LaRuPO (space group P4/nmm) by r2SCAN => E_form -2.25 eV per atom